Calculated properties

- ZnAg3Zr4Bi4 (I4mm): HSE06 DOS within ~0.4 eV of EF 0.558 states/eV per atom
- TaCu (P4/nmm, no. 129): SCAN (remark: doubtful: it includes the strain energy of another functional's geometry) enthalpy of formation 0.16 eV/atom
- Hf2Pb2CGe3 (Pmm2): PBEsol theoretical energy band gap 0.00 eV
- ThSi2-type erbium disilicide: PET-OMat-S (machine-learned potential) (remark: doubtful: it relaxed to a cell whose proportions differ from the given one's by over 8%; without LO-TO splitting) top zone-centre optical mode 410 1/cm
- ScRhGa (P-6m2, no. 187): PET-MAD-S 1.6 (machine-learned potential) enthalpy of formation -0.88 eV/atom
- In4N3Sb (P3m1, no. 156): r²SCAN DOS within ~0.2 eV of EF 0.171 states/eV per atom
- NaY2AgSe4 (P2/m, no. 10), -3% axial strain in the [010] direction: r²SCAN E(ε) − E(0) 6.163 meV per atom, uniaxial stress (tension positive) -2.667 GPa
- Au3Pd2In (P-6m2, no. 187): PET-OMat-S (machine-learned potential) lowest zone-center optical phonon frequency (negative if imaginary) 34.97 1/cm
- BaRhSnGe2 (I4mm), on the lattice of BaNiSnGe2: BEEF-vdW DOS within ~0.2 eV of EF 0.378 states/eV per atom
- BeHg3S4 (P-43m, no. 215): PET-OMat-S (machine-learned potential) atomic volume 23.1 A^3/atom
- MoWS6 (P4/n): PBEsol (remark: doubtful: it relaxed to a cell whose proportions differ from the given one's by over 8%) enthalpy of formation -0.38 eV/atom
- calcite-type gallium borate: PET-OMAD-S (machine-learned potential) second-order elastic constant C44 74.80 GPa, highest phonon frequency at q = 0 for the cell used in the calculation 1224 1/cm, Poisson's ratio (Voigt–Reuss–Hill average) 0.275, polycrystalline longitudinal elastic wave velocity vl 8.243 km s⁻¹, polycrystalline transverse sound velocity 4.593 km s⁻¹, ΘD (elastic) 742.8 K